CsAuS2 (space group P4/mbm); r²SCAN+rVV10; formation energy per atom: -0.71 eV/atom
CuIn2 (space group Fm-3m); r²SCAN; formation energy per atom: -0.08 eV/atom
La5Mg2 (space group C2/m, #12); r²SCAN; formation energy per atom: -0.06 eV/atom
Sn5Bi (space group P6/mmm); r²SCAN; formation energy per atom: 0.15 eV/atom
BeSb2Si (space group I-42d, #122); r²SCAN+rVV10; formation energy per atom: 0.04 eV/atom
Ce6O12W (space group R-3, #148); r²SCAN+U; formation energy per atom: -3.57 eV/atom
Mg2Co3Ga (space group P63/mmc); r²SCAN; formation energy per atom: -0.13 eV/atom
ordered Zr0.5Ti1.5Mn (space group P4/mmm, #123); r²SCAN; formation energy per atom: -0.03 eV/atom
Ga2MgPd (space group Cmcm, #63); r²SCAN; formation energy per atom: -0.48 eV/atom
ordered Mg0.5Zn0.5Po (space group I-42d, #122); r²SCAN+rVV10; formation energy per atom: -0.49 eV/atom
F12Hg3KRb4 (space group Im-3m, #229); r²SCAN; formation energy per atom: -2.25 eV/atom
Sc2Pd4Zn3 (space group C2/m); r²SCAN; formation energy per atom: -0.73 eV/atom
CsZn2MnI8 (space group R-3); r²SCAN+U+rVV10; formation energy per atom: -0.79 eV/atom
NaHgF4 (space group C2/m); r²SCAN; formation energy per atom: -1.87 eV/atom
AlNa3O8V2 (space group P-3m1, #164); r²SCAN; formation energy per atom: -2.59 eV/atom
C3Fe2Y2 (space group C2/m, #12); r²SCAN; formation energy per atom: -0.23 eV/atom
H6InIr (space group C2, #5); r²SCAN+rVV10; formation energy per atom: -0.09 eV/atom
AuLa2Si2Zn (space group P-6m2, #187); r²SCAN; formation energy per atom: -0.81 eV/atom
I2SeTl4 (space group Pbam, #55); r²SCAN+rVV10; formation energy per atom: -0.55 eV/atom
cubic C4HgN4Rb2; r²SCAN+rVV10; formation energy per atom: 0.00 eV/atom
C6H2CdN2O4 (space group P21/c, #14); r²SCAN+rVV10; formation energy per atom: -0.52 eV/atom
LaLiN4Th2 (space group Cmcm, #63); r²SCAN; formation energy per atom: -1.56 eV/atom
Ba3Ga4In7 (space group C2/m, #12); r²SCAN; formation energy per atom: -0.45 eV/atom
Gd3OsO7 (space group Amm2); r²SCAN; formation energy per atom: -2.97 eV/atom